Simulation summary

Task: estimate the PBEsol+SOC result for tetragonal ScFeC2 (100) [P4/nmm] (6.6 Å slab).
Answer: magnetic moment 0.47 μB/atom

Q: What does AM05 give for orthorhombic In3Ga2AsSb4 (100) [Imm2] (4.4 Å slab)?
A: The EA is 3.69 eV.